1. tetragonal HfRu2Ir2Ga3 (P-4m2): Meep, on r2SCAN+rVV10 image contrast of the mask's dense lines 96.0 %, two-pitch best-focus delta of the mask 4.8 nm